{"compound": "gaseous W(CO)5(N2)", "system": "name: pentacarbonyl(dinitrogen)tungsten", "method": "ωB97M-V//ωB97X-D3(BJ)", "C 2p share of the extra electron's orbital in the fragmented anion [%]": 46, "W 5d share of the extra electron's orbital in the fragmented anion [%]": 20, "O 2p share of the extra electron's orbital in the fragmented anion [%]": 19, "W 6s share of the extra electron's orbital in the fragmented anion [%]": 4, "share of the extra electron's orbital in the fragmented anion that lies outside the free atoms' occupied shells [%]": 7, "root-mean-square radius of the extra electron's orbital in the fragmented anion [Å]": 2.2}